Calculated properties

When La3CmO7 in Cmcm, No. 63 is calculated with r2SCAN meta-GGA, the ΔH_f is -3.36 eV/atom.

We ran r2SCAN meta-GGA on Zr6IrZn3 in P21/m and found that its ΔH_f is -0.33 eV/atom.

We ran r2SCAN meta-GGA on Ga4Pd5Sr2 in Fmmm, No. 69 and found that its ΔH_f is -0.76 eV/atom.

When PtSbSc2 in Amm2, No. 38 is calculated with r2SCAN meta-GGA, the ΔH_f is -1.14 eV/atom.

We ran r²SCAN+rVV10 on Cd2Fr2Te3 in C2/m, No. 12 and found that its ΔH_f is -0.86 eV/atom.

We ran r2SCAN meta-GGA on Ba4CO9Tl2 in Cm, No. 8 and found that its ΔH_f is -2.12 eV/atom.

We ran r2SCAN meta-GGA on AsC3Zr4 in P63/mmc, No. 194 and found that its ΔH_f is -1.08 eV/atom.

We ran r2SCAN meta-GGA on Ni3NpRb2S6 in Fmmm, No. 69 and found that its ΔH_f is -1.13 eV/atom.

We ran r²SCAN+U on LaMoO8P2 in P-3m1, No. 164 and found that its ΔH_f is -2.82 eV/atom.

We ran r2SCAN meta-GGA on Pd2Sr3Zn in Pnma, No. 62 and found that its ΔH_f is -0.51 eV/atom.

When Cu15SiZn4 in P4/mmm, No. 123 is calculated with r2SCAN meta-GGA, the ΔH_f is -0.07 eV/atom.

When C20H14Cl2 in P21/c, No. 14 is calculated with r²SCAN+rVV10, the ΔH_f is -0.05 eV/atom.

When BiTi6Zn in P-6m2, No. 187 is calculated with r2SCAN meta-GGA, the ΔH_f is -0.10 eV/atom.

When C13H9CoN5O5 in C2/c is calculated with r²SCAN+rVV10, the ΔH_f is -0.19 eV/atom.

When Na2PbMgF6 in R3 is calculated with r2SCAN meta-GGA, the ΔH_f is -3.06 eV/atom.

When Mg2Sc2Y3 in Cmmm, No. 65 is calculated with r2SCAN meta-GGA, the ΔH_f is 0.02 eV/atom.

We ran r²SCAN+rVV10 on BrF2 in P1 and found that its ΔH_f is -0.79 eV/atom.

We ran r²SCAN+rVV10 on Rb3HPo in Pm-3m and found that its ΔH_f is -0.80 eV/atom.

We ran r2SCAN meta-GGA on Fe2Ga3La in Cmcm, No. 63 and found that its ΔH_f is -0.37 eV/atom.

When CH4N2S in Pmc21 is calculated with r²SCAN+rVV10, the ΔH_f is -0.26 eV/atom.

We ran r2SCAN meta-GGA on AmNaO6Ra2 in Fm-3m, No. 225 and found that its ΔH_f is -2.42 eV/atom.

We ran r2SCAN meta-GGA on AlAuLu in P-62m, No. 189 and found that its ΔH_f is -0.85 eV/atom.

When C4H18Cl4CoN8O4 in P21/c, No. 14 is calculated with r²SCAN+rVV10, the ΔH_f is -0.67 eV/atom.

We ran r2SCAN meta-GGA on BCuMgRh2 in P4/mmm, No. 123 and found that its ΔH_f is -0.37 eV/atom.